HSE06 predicts that C on Si's site next to a vacancy of O in alpha-quartz SiO2 (P3221) (charge -1, spin 1/2, about C1 symmetry, nucleus: O with 1 C at 1.38 Å and 1 Si at 1.64 Å, 1.38 Å from the atom with the most spin) has a principal component of A(¹⁷O) with the smallest absolute value of -11.7 MHz, a principal component of A(¹⁷O) with the second-largest magnitude of -12.9 MHz, a largest-magnitude principal value of the ¹⁷O hyperfine tensor of -50.6 MHz and a core contribution to the ¹⁷O Fermi contact term of 8.09 MHz.
HSE06 predicts that a substitutional Mn impurity at the Hf site ($\mathrm{Mn_{Hf}}$) in monoclinic HfO$_{2}$ (charge -1, spin 2, about C1 symmetry, nucleus: O with 3 Hf at 2.06 to 2.11 Å, 2.72 Å from the atom with the most spin) has a principal component of A(¹⁷O) with the smallest absolute value of -1.12 MHz, a principal component of A(¹⁷O) with the second-largest magnitude of -1.17 MHz, a largest-magnitude principal value of the ¹⁷O hyperfine tensor of -4.20 MHz and a core contribution to the ¹⁷O Fermi contact term of 0.44 MHz.
HSE06 gives N on O's site next to a vacancy of Al in α-Al2O3 (R-3c) (charge -3, spin 1/2, about C1 symmetry, nucleus: O with 4 Al at 1.84 to 1.99 Å, 2.62 Å from the atom with the most spin) a principal component of A(¹⁷O) with the smallest absolute value of -9.37 MHz, a principal component of A(¹⁷O) with the second-largest magnitude of -9.43 MHz, a largest-magnitude principal value of the ¹⁷O hyperfine tensor of -29.5 MHz and a core contribution to the ¹⁷O Fermi contact term of 5.12 MHz.